Simulation summary

Calculations on an intermediate in the gas-phase ligand metathesis WBr₅ + AlI₃ → WBr₄I + AlBrI₂ (doublet, with both the old and the new bonds) with PBE0-D3(BJ)//ωB97X-D3(BJ) (remark: not checked against measurements; strong spin-orbit coupling is left out) yield an enthalpy change from the free reactants at 298 K of -102.8 kJ mol⁻¹.
With r2SCAN-D4//ωB97X-D3(BJ), we obtain for the reactant complex of the gas-phase protolysis Zn(C2H5)(OH) + H2O → Zn(OH)2 + C2H6 (singlet) (remark: not checked against measurements) an enthalpy change from the free reactants at 298 K of -46.9 kJ mol⁻¹.
Calculations on the reactant complex of the gas-phase ligand exchange Cu(dmap)2 + SiH2Cl2 → CuH(dmap) + SiHCl2OCH(CH2N(CH3)2)(CH3) (doublet; dmap: 1-dimethylamino-2-propoxide) with PW6B95-D3(BJ)//ωB97X-D3(BJ) (remark: not checked against measurements) yield an enthalpy change from the free reactants at 298 K of -69.3 kJ mol⁻¹.
Calculations on the gas-phase HfHI₃···BH₃ adduct formed prior to ligand exchange to HfH₂I₂ and BH₂I (singlet) with ωB97M-V//ωB97X-D3(BJ) (remark: not checked against measurements) yield an enthalpy change from the free reactants at 298 K of -215.9 kJ mol⁻¹.
Calculations on the InCl₂I···SiH₂ClI product complex formed by gas-phase ligand exchange between InCl₃ and SiH₂I₂ (singlet) with ωB97M-V//ωB97X-D3(BJ) (remark: not checked against measurements) yield an enthalpy change from the free reactants at 298 K of -81.3 kJ mol⁻¹.
Calculations on the reactant-side complex (gas-phase oxidative addition, RhCl(PF₃) + SiHCl₃ → RhH(SiCl₃)Cl(PF₃)) (triplet) with ωB97M-V//ωB97X-D3(BJ) (remark: not checked against measurements) yield an enthalpy change from the free reactants at 298 K of -48.4 kJ mol⁻¹.
With ωB97M-V//ωB97X-D3(BJ), we obtain for the reactant complex of the gas-phase protolysis RhCl(PF3)2 + H2O2 → Rh(OOH)(PF3)2 + HCl (singlet) (remark: not checked against measurements) an enthalpy change from the free reactants at 298 K of -102.6 kJ mol⁻¹.
Calculations on the GeH(CH₃)₃···AlH(CH₃)₂ product complex formed by gas-phase ligand exchange between GeH₂(CH₃)₂ and Al(CH₃)₃ (singlet) with PW6B95-D3(BJ)//ωB97X-D3(BJ) (remark: not checked against measurements) yield an enthalpy change from the free reactants at 298 K of -22.2 kJ mol⁻¹.